* amorphous SiO2 with 4.1 OH per nm², reaction O-H* + SiH3Cl → O-SiH3* + HCl, 1.45 nm² cell, gas at 10 Pa: transition-state theory on ωB97M-V//r²SCAN+rVV10 (remark: r2SCAN+rVV10 missed its lab check on sticking probabilities; one patch of a glass that a learned potential made; the adsorbed and transition states count from slightly different forms of the surface; the reference surface relaxed to a lower form; the slab has a lower form) log10 of the net turnover frequency in s⁻¹ at 150 °C, neglecting competing reactions -6.1, log10 of the net turnover frequency in s⁻¹ at 250 °C, neglecting competing reactions -4.9, log10 of the net turnover frequency in s⁻¹ at 350 °C, neglecting competing reactions -4.0, log10 of the net turnover frequency in s⁻¹ at 450 °C, neglecting competing reactions -3.4
* (2×1)-reconstructed Si(100) surface with each dimer atom capped by a single H, etch step (*Si)2(*SiH)SiH + F2(g) → (*Si)(*SiH)SiHF + *SiF (F2 breaking the Si-Si back bond; biaxially strained by +2%), simulation cell of 1.23 nm²: r²SCAN+rVV10 (remark: not checked against measurements) product energy minus the sum of the isolated reactant energies -7.07 eV
* NH2/NH-terminated β-Si3N4(0001) (6.0 and 6.0 nm⁻², respectively), etch step (*N)SiF3 + PF5(g) → *N(PF4) + SiF4(g) (PF5 breaking the last Si-N back bond; once the site has reacted with 2 HF; the site also has a dative bond), surface area of 1.50 nm² per cell: transition-state theory on r²SCAN+rVV10 (remark: this method missed its lab check on barriers; a higher saddle may lie on the way; other bonds change too; the reference surface relaxed to a lower form) log10(rate/s⁻¹) per free site, from the gas at 1 Torr and 25 °C -20.9, log10(rate/s⁻¹) per free site, from the gas at 1 Torr and 250 °C -12.2, log10(rate/s⁻¹) per free site, from the gas at 1 Torr and 600 °C -7.3, common logarithm of the elementary-step rate constant in s⁻¹ at 25 °C, referenced to the adsorbed state -14.7, common logarithm of the elementary-step rate constant in s⁻¹ at 250 °C, referenced to the adsorbed state -3.9, common logarithm of the elementary-step rate constant in s⁻¹ at 600 °C, referenced to the adsorbed state 1.9
* SiF3–OSi(OH)3 + H2O (aqueous Si–O cleavage, SiO2 cluster model), 3 additional explicit water molecules, pure water, associative mechanism: r²SCAN-D4/SMD//B3LYP-D4 (remark: this method missed its lab check; the change with temperature is unreliable) log10 of the Eyring rate constant per bond (s⁻¹) in pure water at 80 °C 8.3, log10 of the Eyring rate constant per bond (s⁻¹) in pure water at 160 °C 7.4
* aqueous Si–N bond cleavage in Si(NH2)2(OH)-N(SiH3)2 (Si3N4 cluster model) by H2O with the assistance of H3PO4, with 3 extra explicit water molecules and 1 M etchant, via an associative route: LC-ωPBE-D3(BJ)/SMD//B3LYP-D4 (remark: this method missed its lab check; in ωB97M-V/SMD it lies below a neighboring minimum, so is no barrier from that side) fourth transition-state free energy with respect to infinitely separated reactants (hydrogen transfer, 25 °C) -68.3 kJ/mol, Gibbs energy of the seventh transition state relative to the separated reactants (H transfer, 25 °C) -17.0 kJ/mol
* tetragonal CaGa4 (space group I4/mmm), cell and coordinates from the r²SCAN meta-GGA: r²SCAN + spin-orbit coupling average Fermi velocity 11.1 ×10⁵ m/s
* CH2N_ads → HCN_ads + H_ads on silicon-terminated TaSi2(10-12): optB88-vdW//rev-vdW-DF2 (remark: the same calculation in rev-vdW-DF2 missed its lab check; the surface itself rearranges) activation energy from the adsorbed reactant 1.50 eV
* gas-phase reaction Ta(NEt2)5 + NH3 → Ta(NH2)(NEt2)4 + HNEt2: r²SCAN-D4//PBE0-D3(BJ) (remark: not checked against measurements) enthalpy change of the reaction at 298 K -10.6 kJ/mol